DFT results

Calculations on lithium iodide (space group #186) with DD-r2SCANH with spin-orbit coupling yield a bandgap difference (lowest direct − fundamental, DD-r2SCANH) of 0.00 eV.
Calculations on alpha-MnMoO4 (space group C2/m) (element: O, face: (0 0 1)) with r2SCAN+U yield a surface V_O formation energy of 3.70 eV.
Calculations on GdCo2Ni2B (space group #35) with r2SCAN (remark: the magnetic order is undecided) yield a magnetic moment of 0.83 Bohr magnetons per atom.
Calculations on Ca2BiO2(AsO4) (space group #36) with r2SCAN+U, scaled to measurement yield a photoluminescence (PL) emission energy of divalent manganese from r2SCAN with a Hubbard U correction of 1.92 eV.
With r2SCAN, we obtain for Sc5HfN5 (space group Cm) a magnetic moment of 0.00 Bohr magnetons per atom.
With G₀W₀@r2SCAN, we obtain for zirconium sulfate (space group #62) a calculated smallest vertical QP gap minus fundamental QP gap (G₀W₀ without e–h interaction) of 0.02 eV.
With r2SCAN, we obtain for Sc4TiN5 (space group #71) a Wulff shape elongation of 1, an equilibrium crystal shape (ECS) flatness of 1, a Wulff-averaged surface energy of 1.356 J m-2, an energy of formation for a particle 5 nanometres in size of -1.991 eV/atom and an ECS sphericity of 0.81.
With PBE0, we obtain for Lu17Al6TcO36 (space group #1) a heat of formation of -3.43 eV/atom.
Calculations on the (116) surface of TaAl2 (space group #141) with the study of adsorption in HSE06 (starting from r2SCAN's structures) yield an E_ads(H) from HSE06 of -0.594 eV.
With r2SCAN+rVV10, we obtain for Ag(SeO3)Br (space group #2) a ρ_calc of 4.92 g/cm³, a signed distance to the hull of all other phases (positive above) of 75 meV per atom and a cohesion energy of 3.11 eV/atom.
With the study of a defect (r2SCAN+rVV10, against HSE06's band edges), we obtain for Fe at an interstitial site in titanium disulfide (space group #166) a formation energy of the defect with the Fermi level at mid-gap, under growth conditions that favour it of 0.71 eV and an interstitial E_f at E_F = E_g/2 (elemental chemical potential) of -0.60 eV.
Calculations on the (102) surface of Mg3In2Ge3 (space group #62) with PBEsol yield a surface energy per unit area of 0.62 J m-2.
With r2SCAN, we obtain for Sc5GeS5 (space group #12) a ρ_calc of 3.48 g/cm³, a signed distance to the hull of all other phases (positive above) of 6 meV per atom, a cohesion energy of 5.50 eV/atom and an electronic density of states at the Fermi level N(E_F) of 0.21 per eV per atom.
Calculations on Ga at the Ge position in barium tetragermanate (space group #150) with the study of a defect in HSE06 (with r2SCAN's lattice and size correction) yield a HSE06 donor ionization energy of 3.76 eV, a HSE06 acceptor ionisation energy of the defect, measured from the top of the valence band of 1.48 eV and a HSE06 depth of the defect's deepest level from the nearer band edge of 1.48 eV.
Calculations on Zr2TiN (space group #166) with r2SCAN yield a ρ_calc of 5.96 g/cm³, a signed distance to the hull of all other phases (positive above) of 159 meV per atom, a cohesion energy of 6.12 eV/atom and an electronic density of states at the Fermi level N(E_F) of 0.60 per eV per atom.
Calculations on CuAgBe4 (space group #216) with r2SCAN yield a heat of formation of -0.04 eV/atom.